Computed values

Within r²SCAN molecular dynamics, the recoil ejection of Mg from the surface of MgO(100) slab, bare before O was replaced by 2 F at 2.8 per nm² (individual trajectory of magnesium recoiling perpendicularly outward from the very top of the slab, initial kinetic energy 16.22 eV, 4 Mg–F bonds to the surface, 0 K, 1.41 nm² cell) is found to have a maximum restoring force on the Mg atom of 6.67 eV/Å, an upward displacement of the Mg atom at maximum force of 1.61 Å, a polar emission angle as the Mg comes clear of the surface of 0 deg, a kinetic energy of the outgoing magnesium atom transverse to the surface normal as it comes free of 0.00 eV, a slab kinetic energy as the Mg atom clears the surface of 1.81 eV and a maximum slab-atom displacement d_max as the Mg clears the surface of 0.56 Å.